Simulation summary

Lu4S (space group R-3m) by HSEsol → volume 26.1 A^3/atom
BaCuSb (space group P-6m2) by vdW-DF2 → formation energy -0.77 eV/atom
RbCrTeS (space group Cm) by HSE12 (remark: doubtful) → directional harmonic mean hole mass ⟨1/mh*⟩⁻¹ 0.551 m_0
HfTaIn4 (space group P4/mmm), under biaxial strain of -2% in the (001) plane by WC+SOC → average DOS within approximately ±0.2 eV of the Fermi level 0.416 states/eV per atom
CdHg2ZnS4 (space group Cm) by PET-OMat-S (machine-learned potential) (remark: without LO-TO splitting) → highest phonon wavenumber at q = 0 (without LO–TO splitting) 293 cm-1
Cs2ScLuS4 (space group P-3m1) by TM → volume 26.2 A^3/atom
Hf2ZrGa3 (space group Cmmm), under biaxial strain of +2.25% in the (001) plane by DFT (r2SCAN) → calculated electronic band gap 0.00 eV
FrAuSe (space group Cmcm) by r2SCAN+D3(BJ)-ATM (remark: without LO-TO splitting) → highest phonon wavenumber at q = 0 (without LO–TO splitting) 242 cm-1
CaAg2Se2 (space group P-3m1) by AK13 → CBM effective mass 0.25 m_0
Ta3W2Mo (space group P2/m) by DFT (r2SCAN) → a-axis lattice constant 2.820 Å, unit-cell parameter b 4.566 Å, lattice constant c 7.823 Å, calculated density 16.59 g/cm3, average nearest-neighbor distance 2.714 Å, angle β between the conventional lattice vectors a and c 90.94 deg
Mg3Te2S (space group Cc), under biaxial strain of +1.5% in the (001) plane by DFT (r2SCAN) → volume 30.1 A^3/atom
Te4Sb3AsCl4 (space group Cm), under biaxial strain of -3% in the (001) plane by rVV10 → calculated minimum direct band gap 0.859 eV